Calculated properties

InS (P63/mmc), at 8 GPa by DFT (LDA) -> CBM effective mass 0.38 m_e [measured: InS (orthorhombic, Pnnm) at ambient pressure: electron mass 0.4 m_e]